{"compound": "rhombohedral silver bismuth selenide", "method": "r2SCAN", "occupied Se 4p band center relative to the valence band maximum [eV]": -2.90}
{"compound": "CuLuSrSeS₂", "space_group": "Cmcm, #63", "method": "r2SCAN", "occupied Se 4p band center relative to the valence band maximum [eV]": -3.18, "number of electrons in occupied 3p states per S atom": 5.0, "occupied S 3p band center relative to the valence band maximum [eV]": -3.03}
{"compound": "SnZrTe₄", "space_group": "Cmc2₁, #36", "method": "r2SCAN+rVV10", "occupied Te 5s band center relative to the valence band maximum [eV]": -11.36, "number of electrons in occupied 5p states per Te atom": 4.2, "occupied Te 5p band center relative to the valence band maximum [eV]": -2.93}
{"compound": "SrRbSbS₄", "space_group": "P2₁/m, #11", "method": "r2SCAN+rVV10", "occupied S 3p band center relative to the valence band maximum [eV]": -1.52}
{"compound": "InAg₂LiCl₆", "space_group": "R3, #146", "method": "r2SCAN", "occupied Cl 3p band center relative to the valence band maximum [eV]": -2.59}
{"compound": "InSbSe", "space_group": "Cm", "method": "r2SCAN+rVV10", "occupied Sb 5p band center relative to the valence band maximum [eV]": -1.94, "number of electrons in occupied 4p states per Se atom": 4.5, "occupied Se 4p band center relative to the valence band maximum [eV]": -2.66}
{"compound": "manganese thiogallate", "space_group": "C2/c, #15", "method": "r2SCAN", "occupied S 3p band center relative to the valence band maximum [eV]": -3.43}
{"compound": "K6Tl2Sb3", "space_group": "C2/c", "method": "r2SCAN+rVV10", "occupied Sb 5s band center relative to the valence band maximum [eV]": -8.16, "number of electrons in occupied 5p states per Sb atom": 4.3, "occupied Sb 5p band center relative to the valence band maximum [eV]": -1.10}
{"compound": "LaMnInTe3", "space_group": "Cmcm", "method": "r2SCAN+rVV10", "occupied In 5s band center relative to the valence band maximum [eV]": -3.27, "number of electrons in occupied 5p states per In atom": 1.1, "number of electrons in occupied 5s states per Te atom": 1.7, "occupied Te 5s band center relative to the valence band maximum [eV]": -10.65, "number of electrons in occupied 5p states per Te atom": 4.6, "occupied Te 5p band center relative to the valence band maximum [eV]": -2.17}
{"compound": "CeI2Br", "space_group": "P21/m", "method": "r2SCAN+U", "occupied Br 4p band center relative to the valence band maximum [eV]": -2.57}
{"compound": "K2Ag2SiS4", "space_group": "Fddd", "method": "r2SCAN", "occupied S 3p band center relative to the valence band maximum [eV]": -2.40}
{"compound": "PuMnI₆", "space_group": "P3̄1m, #162", "method": "r2SCAN+U+rVV10", "occupied I 5p band center relative to the valence band maximum [eV]": -1.59}
{"compound": "Sr2GaTiS5", "space_group": "Cmc21", "method": "r2SCAN", "occupied S 3p band center relative to the valence band maximum [eV]": -3.46}
{"compound": "InCuSrTe₃", "space_group": "P2₁/m, #11", "method": "r2SCAN+rVV10", "occupied Te 5s band center relative to the valence band maximum [eV]": -11.28, "number of electrons in occupied 5p states per Te atom": 4.8, "occupied Te 5p band center relative to the valence band maximum [eV]": -2.71}
{"compound": "Fe₂CdTlI₈", "space_group": "P1, #1", "method": "r2SCAN+U+rVV10", "occupied Fe 3d band center relative to the valence band maximum [eV]": -4.69, "number of electrons in occupied 5p states per I atom": 5.4, "occupied I 5p band center relative to the valence band maximum [eV]": -1.58}
{"compound": "CrCsP₂Se₅S₂", "space_group": "C2, #5", "method": "r2SCAN+rVV10", "occupied Se 4p band center relative to the valence band maximum [eV]": -2.34, "number of electrons in occupied 3p states per S atom": 4.6, "occupied S 3p band center relative to the valence band maximum [eV]": -2.74}
{"compound": "CsSiTe₃", "space_group": "Cc, #9", "method": "r2SCAN+rVV10", "occupied Te 5p band center relative to the valence band maximum [eV]": -2.02}
{"compound": "NaSbTeS", "space_group": "R3m, #160", "method": "r2SCAN+rVV10", "occupied Te 5p band center relative to the valence band maximum [eV]": -2.05, "number of electrons in occupied 3p states per S atom": 4.9, "occupied S 3p band center relative to the valence band maximum [eV]": -2.41}
{"compound": "CdYKCl₆", "space_group": "P3̄1c, #163", "method": "r2SCAN+rVV10", "occupied Cl 3p band center relative to the valence band maximum [eV]": -1.03}
{"compound": "Al₂AuCuTe₄", "space_group": "Pmn2₁, #31", "method": "r2SCAN+rVV10", "occupied Te 5s band center relative to the valence band maximum [eV]": -12.05, "number of electrons in occupied 5p states per Te atom": 4.5, "occupied Te 5p band center relative to the valence band maximum [eV]": -3.54}
{"compound": "SnCs₂I₄Br₂", "space_group": "C2/m, #12", "method": "r2SCAN+rVV10", "occupied I 5p band center relative to the valence band maximum [eV]": -1.39, "number of electrons in occupied 4p states per Br atom": 5.5, "occupied Br 4p band center relative to the valence band maximum [eV]": -1.88}
{"compound": "PuBr3Cl", "space_group": "Imma", "method": "r2SCAN+rVV10", "occupied Cl 3p band center relative to the valence band maximum [eV]": -2.70}
{"compound": "Sn₂TeSe₃", "space_group": "Pm, #6", "method": "r2SCAN+rVV10", "occupied Te 5p band center relative to the valence band maximum [eV]": -2.11, "number of electrons in occupied 4p states per Se atom": 4.4, "occupied Se 4p band center relative to the valence band maximum [eV]": -2.50}
{"compound": "Ac₂GeI₂", "space_group": "P3̄m1, #164", "method": "r2SCAN+rVV10", "occupied Ge 4p band center relative to the valence band maximum [eV]": -0.53, "number of electrons in occupied 5p states per I atom": 5.2, "occupied I 5p band center relative to the valence band maximum [eV]": -3.16}
{"compound": "AcCsSeS", "space_group": "R3m, #160", "method": "r2SCAN+rVV10", "occupied Se 4p band center relative to the valence band maximum [eV]": -0.67, "number of electrons in occupied 3p states per S atom": 4.8, "occupied S 3p band center relative to the valence band maximum [eV]": -0.96}
{"compound": "ScPdYSe₃", "space_group": "Cmcm, #63", "method": "r2SCAN", "occupied Se 4p band center relative to the valence band maximum [eV]": -3.85}
{"compound": "Sn₂Na₂RbCl₇", "space_group": "Imm2, #44", "method": "r2SCAN+rVV10", "occupied Cl 3p band center relative to the valence band maximum [eV]": -3.34}
{"compound": "Na3CrNp2S6", "space_group": "C2/m", "method": "r2SCAN", "occupied S 3p band center relative to the valence band maximum [eV]": -3.41}
{"compound": "Mn₂TlSbCl₈", "space_group": "C2/m, #12", "method": "r2SCAN+U+rVV10", "occupied Sb 5s band center relative to the valence band maximum [eV]": -7.64, "number of electrons in occupied 5p states per Sb atom": 1.9, "number of electrons in occupied 3p states per Cl atom": 5.5, "occupied Cl 3p band center relative to the valence band maximum [eV]": -2.46}
{"compound": "Na2CuSbS3", "space_group": "P21/c", "method": "r2SCAN", "occupied S 3p band center relative to the valence band maximum [eV]": -2.70}
{"compound": "Sn₂Tl₂RbCl₇", "space_group": "Imm2, #44", "method": "r2SCAN+rVV10", "occupied Sn 5s band center relative to the valence band maximum [eV]": -5.14, "number of electrons in occupied 5p states per Sn atom": 1.5, "number of electrons in occupied 3p states per Cl atom": 5.5, "occupied Cl 3p band center relative to the valence band maximum [eV]": -2.96}
{"compound": "Bi2CuSbSe5", "space_group": "Cmc21", "method": "r2SCAN+rVV10", "occupied Sb 5s band center relative to the valence band maximum [eV]": -8.63, "number of electrons in occupied 5p states per Sb atom": 2.5, "number of electrons in occupied 4p states per Se atom": 4.6, "occupied Se 4p band center relative to the valence band maximum [eV]": -3.04}